Simulation summary

When monoclinic Mg3Cd3SeSTe4 (Cm, monoclinic) ((1,1) superlattice) is calculated with PET-OMat-S (machine-learned potential), the elastic Debye temperature is 187.5 K. We ran rev-vdW-DF2 on trigonal Ga4TeSeS2 (P3m1, trigonal) ((1,1) superlattice) and found that its formation energy is -0.54 eV/atom. We ran LAK on trigonal HfNbSe2Te2 (P3m1, trigonal) and found that its density of states within about 0.4 eV of the Fermi level is 0.415 states/eV per atom. We ran PBEsol+SOC on orthorhombic Ag2CuNi (Cmm2, orthorhombic) ((2,2) superlattice) and found that its density of states within about 0.4 eV of the Fermi level is 0.663 states/eV per atom. We ran DFT-HSE06 on orthorhombic CuAgSc2S4 (P2221, orthorhombic) ((2,2) superlattice) and found that its onset of strong absorption (10 per μm) is 3.328 eV, its reflectance at 589 nm is 18.71 %, its refractive index at 589 nm is 2.525, its extinction coefficient at 589 nm is 0.000, its refractive index at 193 nm is 2.034 and its extinction coefficient at 193 nm is 1.284. When trigonal Ti2SeS (P-3m1, trigonal) ((4,4) superlattice) is calculated with DFT-PBEsol, the volume is 15.3 Å³/atom. When OsRuAl4 (Pmc21) (1 + 1 superlattice) is calculated with HSE12, the calculated band gap is 0.00 eV. We ran optB86b-vdW on Hf2TeSe (Pmc21) (remark: doubtful: it includes the strain energy of another functional's geometry) and found that its formation energy is -0.85 eV/atom. We ran DFT-r2SCAN on CdPbZr6 (P4/mmm) (1 + 1 superlattice) and found that its density is 7.932 g/cm³, its mean distance to the nearest neighbour is 3.082 Å, its lattice constant a is 4.358 Å, its lattice constant c is 9.556 Å, its mean distance from Cd to its 12 nearest neighbours is 3.159 Å and its mean distance from Pb to its 12 nearest neighbours is 3.207 Å. We ran PET-OMat-S (machine-learned potential) on Ca2Rh2SiGeN2 (P4mm) (1 + 1 superlattice) and found that its elastic Debye temperature is 408.6 K. We ran DFT (LDA) on a 2D form of NbSeTe (bilayer, parallel stacking, Se over Nb) (remark: doubtful) and found that its work function is 5.33 eV. We ran MACE-MPA-0 (machine-learned potential) on ScCoBC (Pmm2) (2 + 2 superlattice) and found that its volume is 11.0 Å³/atom. We ran DFT-PBEsol on orthorhombic Li2Au2Ni (Pmmn, orthorhombic) ((2,2) superlattice) (remark: doubtful) and found that its largest spin moment on one atom is 0.247 μB. When BaCa2Zn2CdIn (R-3m) (2 + 2 superlattice) is calculated with PET-MAD-S 1.6 (machine-learned potential), the bulk modulus is 30 GPa. When trigonal Zr4S4Se3Te (P3m1, trigonal) is calculated with rev-vdW-DF2, the formation energy is -1.47 eV/atom. When tetragonal Zr4FeCo (I422, tetragonal) is calculated with MS2, the density of states within about 0.4 eV of the Fermi level is 0.969 states/eV per atom. Experiment gives ZnMoO4 (P2/c) a band gap of 3.22 eV (wolframite). When ZnMoO4 (P2/c) is calculated with DFT-HSE06, the calculated band gap is 3.53 eV. We ran MACE-MPA-0 (machine-learned potential) on Sc3TiNiPt (Pmma) (2 + 2 superlattice) and found that its shear modulus (Hill average) is 35.83 GPa, its Young's modulus (Hill average) is 95.65 GPa, its Poisson's ratio (Hill average) is 0.335, its longitudinal speed of sound in a polycrystal is 4.635 km/s, its transverse speed of sound in a polycrystal is 2.309 km/s and its elastic Debye temperature is 294.4 K. In experiments on TiAl (γ, P4/mmm), the Poisson's ratio is 0.238. We ran DFT-PBEsol on gamma-TiAl (P4/mmm) and found that its elastic constant C33 is 176.1 GPa, its elastic constant C44 is 120.5 GPa, its Poisson's ratio (Hill average) is 0.250, its longitudinal speed of sound in a polycrystal is 7.417 km/s, its transverse speed of sound in a polycrystal is 4.281 km/s and its elastic Debye temperature is 564.1 K. When orthorhombic MgSnO3 (Cmcm, orthorhombic) is calculated with MACE-MPA-0+D3(BJ) (machine-learned potential), the formation energy is -2.21 eV/atom. When trigonal YInN (P3m1, trigonal) ((2,2) superlattice) is calculated with WC (remark: doubtful: it includes the strain energy of another functional's geometry), the formation energy is -0.81 eV/atom. We ran DFT-r2SCAN on rhombohedral Cd3MgSe4 (R3m, rhombohedral) and found that its formation energy is -0.93 eV/atom. When tetragonal MgPt2In (P4/mmm, tetragonal) is calculated with MACE-MPA-0 (machine-learned potential), the volume is 16.9 Å³/atom. We ran DFT-r2SCAN on hexagonal Ti2ZnN (P63/mmc, hexagonal) and found that its calculated band gap is 0.00 eV.